Computed values

r²SCAN predicts that HfTiN2 (P4/mmm) (-1.6% uniaxial strain along [110]) has a lowest zone-centre optic mode frequency (negative when imaginary) of 202.0 cm⁻¹.
PBEsol gives trigonal potassium hexafluorogermanate (+1% uniaxial strain along [0001], other dimensions held) a lowest zone-centre optic mode frequency (negative when imaginary) of 73.61 cm⁻¹, a relative permittivity ε_r (electronic contribution, averaged over directions) of 2.093, a mean long-wavelength refractive index of 1.447 and a linear birefringence (e-ray index minus o-ray index) of -0.014. As measured, unstrained K2GeF6 (P-3m1) has a refractive index of 1.383 (single crystal, at 589 nm, in the basal plane).
PBE gives altaite (lead telluride) (+0.75% uniaxial strain along [111]) a lowest zone-centre optic mode frequency (negative when imaginary) of 18.45 cm⁻¹.
PET-OMAD-S (machine-learned potential) gives ordered GeS₀.₃₇₅Se₀.₆₂₅ (P2/m) a lowest zone-centre optic mode frequency (negative when imaginary) of -107.0 cm⁻¹.
CHGNet 0.3.0 (machine-learned potential) gives Fe1 La2 O6 Sc1 (P4/mmm) a lowest zone-centre optic mode frequency (negative when imaginary) of -264.1 cm⁻¹.
PET-OMAD-S (machine-learned potential) predicts that TiHfCN (P4/mmm) has a lowest zone-centre optic mode frequency (negative when imaginary) of 219.8 cm⁻¹.
PBEsol gives Cd1 Pb1 S1 Se1 (Pmm2) a lowest zone-centre optic mode frequency (negative when imaginary) of 29.63 cm⁻¹.
SevenNet-l3i5+D3(BJ) (machine-learned potential) gives zinc oxide (-0.8% biaxial strain in the (0001) plane) a lowest zone-centre optic mode frequency (negative when imaginary) of 86.52 cm⁻¹.
PBEsol gives potassium niobate (P4mm) (-2.25% uniaxial strain along [110]) a lowest zone-centre optic mode frequency (negative when imaginary) of -29.59 cm⁻¹, a relative permittivity ε_r (electronic contribution, averaged over directions) of 5.615 and a mean long-wavelength refractive index of 2.370. Experimentally, unstrained KNbO3 (Amm2) has an electronic permittivity of 4.69 and a refractive index of 2.3.
PBEsol predicts that L12 ScPt₃ has a lowest zone-centre optic mode frequency (negative when imaginary) of 126.0 cm⁻¹.
MACE-MPA-0 (machine-learned potential) gives LiAlTi2O6 (Pmm2) (remark: doubtful: it relaxed to a cell whose proportions differ from the given one's by over 8%) a lowest zone-centre optic mode frequency (negative when imaginary) of -133.2 cm⁻¹.
LDA predicts that C2 Si1 Ti1 (P6₃mc) has a lowest zone-centre optic mode frequency (negative when imaginary) of 79.03 cm⁻¹.
LDA predicts that Mo1 Se1 Te1 (P6̄m2) (-3% biaxial strain in the (0001) plane, other dimensions held) has a lowest zone-centre optic mode frequency (negative when imaginary) of 35.97 cm⁻¹.
MACE-MPA-0 (machine-learned potential) predicts that Co1 Ni1 Pt2 Si4 (Pm) has a lowest zone-centre optic mode frequency (negative when imaginary) of 67.81 cm⁻¹.
PBEsol predicts that low quartz (silica) (+2.25% biaxial strain in the (0001) plane) has a lowest zone-centre optic mode frequency (negative when imaginary) of 107.2 cm⁻¹.
optB88-vdW predicts that Hf1 S4 Sn1 (P3̄m1) has a lowest zone-centre optic mode frequency (negative when imaginary) of 22.58 cm⁻¹.
rigid-ion Morse (force field) predicts that alpha-quartz germania has a lowest zone-centre optic mode frequency (negative when imaginary) of 102.8 cm⁻¹.
LDA predicts that Al1 As1 Ga1 N1 (P3m1) (on the lattice of GaAlNP) (remark: doubtful: differences from other cells or methods may come from unequal k-meshes, smearings or other settings) has a lowest zone-centre optic mode frequency (negative when imaginary) of 72.84 cm⁻¹.
Stillinger-Weber (force field) gives ordered HgS₀.₅Te₀.₅ (P3m1) (+2% uniaxial strain along [0001]) a lowest zone-centre optic mode frequency (negative when imaginary) of 45.12 cm⁻¹.
LDA+SOC gives 2H-tungsten diselenide a lowest zone-centre optic mode frequency (negative when imaginary) of 24.77 cm⁻¹.
MACE-MPA-0 (machine-learned potential) gives ordered NiGe₀.₄Si₀.₆ (C2/m) a lowest zone-centre optic mode frequency (negative when imaginary) of 69.73 cm⁻¹.
WC predicts that willemite-II Si3N4 (I-43d) (at 16 GPa) has a lowest zone-centre optic mode frequency (negative when imaginary) of 265.0 cm⁻¹.
PET-OMAD-S (machine-learned potential) predicts that Ag1 Cd1 Mg2 (Fm3̄m) (at 8 GPa) has a lowest zone-centre optic mode frequency (negative when imaginary) of 103.4 cm⁻¹.
MACE-MPA-0 (machine-learned potential) gives NaPb3 (Pm-3m) a lowest zone-centre optic mode frequency (negative when imaginary) of 46.77 cm⁻¹.
PET-OMAD-S (machine-learned potential) predicts that gallium tantalate (I4₁/amd) has a lowest zone-centre optic mode frequency (negative when imaginary) of 113.3 cm⁻¹.
PBEsol gives RbInS2 (I4/mcm) a lowest zone-centre optic mode frequency (negative when imaginary) of 62.91 cm⁻¹, a relative permittivity ε_r (electronic contribution, averaged over directions) of 4.936, a mean long-wavelength refractive index of 2.222 and a linear birefringence (e-ray index minus o-ray index) of 0.307.
SevenNet-l3i5 (machine-learned potential) predicts that Ag5 In3 O4 (Pm) has a lowest zone-centre optic mode frequency (negative when imaginary) of -41.04 cm⁻¹.
PET-OMAD-S (machine-learned potential) gives LaIn3Si2 (P6/mmm) a lowest zone-centre optic mode frequency (negative when imaginary) of -36.76 cm⁻¹.
SevenNet-0 (machine-learned potential) predicts that Cs4 Ga1 P4 V1 (I222) has a lowest zone-centre optic mode frequency (negative when imaginary) of 36.89 cm⁻¹.
EAM (force field) gives Al4 Cu1 Pt3 (R3) a lowest zone-centre optic mode frequency (negative when imaginary) of 50.13 cm⁻¹.
r2SCAN+rVV10 gives ordered W₀.₅Mo₀.₅S₂ (P6̄m2) (+2% biaxial strain in the (0001) plane) a lowest zone-centre optic mode frequency (negative when imaginary) of 28.62 cm⁻¹.
MACE-MPA-0 (machine-learned potential) gives lanthanum lutetium oxide (P3̄m1) a lowest zone-centre optic mode frequency (negative when imaginary) of 49.10 cm⁻¹.